Q: What does HSE06 hybrid DFT give for a (100) film of BaPdInSn2 (about 10 Å thick (on the ordered crystal's own axes), with Al for the outermost In)?
A: The N(E) within ~0.2 eV of EF is 0.444 states/eV per atom.

Task: estimate the BEEF-vdW result for ScPtNiGa in P-6m2, hexagonal.
Answer: N(E) within ~0.2 eV of EF 0.650 states/eV per atom

Q: What does HSE06 hybrid DFT give for a (010)-oriented TiMo₃ surface in Cmmm, orthorhombic (9.0 Å film) (remark: doubtful)?
A: The N(E) within ~0.2 eV of EF is 0.808 states/eV per atom.

Task: estimate the DFT (PBEsol) result for LaAlSi₂ in P-3m1, trigonal.
Answer: N(E) within ~0.2 eV of EF 0.315 states/eV per atom

Task: estimate the DFT (PBEsol) result for a (100)-oriented film of PdAgF₄ (about 11 Å thick ({110} on the underlying tetragonal axes)).
Answer: N(E) within ~0.2 eV of EF 0.345 states/eV per atom

Task: estimate the r2SCAN meta-GGA result for the (111) surface of Mg6In2N in Fm-3m (10.2 Å film).
Answer: N(E) within ~0.2 eV of EF 0.489 states/eV per atom

Task: estimate the r2SCAN meta-GGA result for the (101) surface of MnCo3Al2 in P4/mmm (5.4 Å film).
Answer: N(E) within ~0.2 eV of EF 0.404 states/eV per atom, spin polarization ratio near the Fermi energy -7.10 % and max. atomic spin moment ms 3.783 μ_B

Task: estimate the DFT (PBEsol) result for Ni7In3 in C2/m (remark: doubtful: the average over energy may be far from the value at the Fermi level itself, and can even change the other way).
Answer: N(E) within ~0.2 eV of EF 0.759 states/eV per atom